DFT results

| formula | symmetry | system | functional | formation enthalpy [eV] |
|---|---|---|---|---|
| Cs3TeSe | P-6 | neutral Cs vacancy, Cs-rich | r²SCAN+rVV10 | 2.94 |
| Mn2SiO5 | Pnnm | neutral O vacancy, O-rich | r2SCAN | 3.61 |
| NaSr4GaAs2Te3 | C2/c | neutral Te vacancy, Te-rich | r²SCAN+rVV10 | 4.51 |
| Bi2TiO5 | Cmc2_1 | neutral missing Ti atom (v_Ti), Ti-rich conditions | r2SCAN | 11.57 |
| monoclinic LaTaO4 | P2_1/c | neutral missing Ta atom (v_Ta), Ta-rich conditions | r2SCAN | 15.30 |
| CuIn3Se5 | P2_1 | neutral missing Cu atom (v_Cu), Cu-rich conditions | r²SCAN+rVV10 | 0.81 |
| CaBe2N2 | I4/mcm | neutral N vacancy, N-rich | r2SCAN | 5.32 |
| pyrochlore Sc2Ge2O7 | - | neutral missing O atom (v_O), O-rich conditions | r2SCAN | 4.63 |
| ordered Hf0.25Zr0.75O2 | I-42m | neutral missing Zr atom (v_Zr), Zr-rich conditions | r2SCAN | 14.56 |
| La4CuAu2As8 | P1 | neutral missing La atom (v_La), La-rich conditions | r2SCAN | 5.78 |
| AlTe | C2/m | neutral Al vacancy, Al-rich | r²SCAN+rVV10 | 1.69 |
| Ag3Mg6ZnAl2Te12 | I-42m | neutral missing Mg atom (v_Mg), Mg-rich conditions | r2SCAN | 2.84 |
| RbNbTeO6 | Ima2 | neutral missing O atom (v_O), O-rich conditions | r2SCAN | 2.35 |
| Zr8O2N3 | C2/m | neutral missing N atom (v_N), N-rich conditions | r2SCAN | 3.31 |
| Lu8O11 | Cc | neutral missing Lu atom (v_Lu), Lu-rich conditions | r2SCAN | 4.33 |
| Bi3Ga5O12 | Ia-3d | neutral missing Ga atom (v_Ga), Ga-rich conditions | r2SCAN | 7.30 |
| AgOsO3 | F-43m | neutral O vacancy, O-rich | r2SCAN | 3.27 |
| Na4YNbO6 | C2 | neutral Nb vacancy, Nb-rich | PBEsol | 15.27 |
| Mn4TiN5 | I4/m | neutral missing N atom (v_N), N-rich conditions | r2SCAN | 0.96 |
| K2Li3MnO4 | I4_1/acd | neutral missing O atom (v_O), O-rich conditions | r²SCANh | 4.91 |
| LuV31C31H | C2/m | neutral missing H atom (Va_H), H-rich conditions | r2SCAN | 0.08 |
| ScZr4N4 | I4/m | neutral N vacancy, N-rich | r2SCAN | 3.93 |
| L12 FePt3 | - | neutral missing Fe atom (v_Fe), Fe-rich conditions | r2SCAN | 1.67 |
| TlBi4In7S18 | Pm | neutral missing S atom (v_S), S-rich conditions | HSE06+D3 | 0.78 |
| NaBa2Sr2SiS4 | P-42m | neutral missing S atom (v_S), S-rich conditions | r2SCAN | 4.80 |
| LiSbTe2 | P-3m1 | neutral missing Sb atom (v_Sb), Sb-rich conditions | r²SCAN+rVV10 | 1.18 |
| MnCo3Si6 | Immm | neutral missing Mn atom (v_Mn), Mn-rich conditions | r2SCAN | -0.15 |
| MnRu2Ga3 | P-3m1 | neutral missing Mn atom (v_Mn), Mn-rich conditions | r2SCAN | 0.32 |
| ordered Cd0.5Zn0.5O | P3m1 | neutral missing O atom (v_O), O-rich conditions | r2SCAN | 2.27 |
| Hf2Ti2N3 | C2/m | neutral missing N atom (v_N), N-rich conditions | r2SCAN | 3.94 |
| Mg6Ni13Rh3Si7 | R3m | neutral missing Rh atom (v_Rh), Rh-rich conditions | r2SCAN | 1.54 |
| Sr9Bi2Te6 | P-3m1 | neutral Te vacancy, Te-rich | r²SCAN+rVV10 | 4.35 |